With HSE06 hybrid DFT, we obtain for CuCdAlTe3 [Cm] (remark: with a line 80% as strong at 330 cm⁻¹) a frequency of the strongest infrared line in HSE06 of 249 cm⁻¹.
Calculations on ScBi3S6 [R-3] with HSE06 hybrid DFT (remark: with a line 85% as strong at 102 cm⁻¹) yield a frequency of the strongest infrared line in HSE06 of 216 cm⁻¹.
Calculations on AgZnInTe3 [Cm] with HSE06 hybrid DFT (remark: with a line 85% as strong at 159 cm⁻¹) yield a frequency of the strongest infrared line in HSE06 of 170 cm⁻¹.
Calculations on Sr2Mn3O8 [C2/m] with HSE06 hybrid DFT (remark: with a line 99% as strong at 389 cm⁻¹) yield a frequency of the strongest infrared line in HSE06 of 403 cm⁻¹.
With HSE06 hybrid DFT, we obtain for Cu2ZnSiSe2S2 [C2] (remark: with a line 90% as strong at 454 cm⁻¹) a frequency of the strongest infrared line in HSE06 of 497 cm⁻¹.
With HSE06 hybrid DFT, we obtain for Ag2ZnMnO4 [P2/c] (remark: with a line 83% as strong at 410 cm⁻¹) a frequency of the strongest infrared line in HSE06 of 612 cm⁻¹.
With HSE06 hybrid DFT, we obtain for NbCuO3F [P-1] (remark: with a line 98% as strong at 947 cm⁻¹) a frequency of the strongest infrared line in HSE06 of 662 cm⁻¹.
Calculations on Ba2CoSi2O7 [P-421m] with HSE06 hybrid DFT (remark: with a line 90% as strong at 979 cm⁻¹) yield a frequency of the strongest infrared line in HSE06 of 884 cm⁻¹.
Calculations on LaSc3S6 [P21/m] with HSE06 hybrid DFT (remark: with a line 86% as strong at 253 cm⁻¹) yield a frequency of the strongest infrared line in HSE06 of 264 cm⁻¹.
With HSE06 hybrid DFT, we obtain for CrFeMgO4 [Imma] (remark: with a line 88% as strong at 437 cm⁻¹) a frequency of the strongest infrared line in HSE06 of 353 cm⁻¹.
Calculations on NiMnTiO4 [P4322] with HSE06 hybrid DFT (remark: with a line 87% as strong at 549 cm⁻¹) yield a frequency of the strongest infrared line in HSE06 of 294 cm⁻¹.
Calculations on Ag2KSbS4 [I-42m] with HSE06 hybrid DFT (remark: relaxed again to a c axis 8% longer than its try's, with a line 90% as strong at 215 cm⁻¹) yield a frequency of the strongest infrared line in HSE06 of 383 cm⁻¹.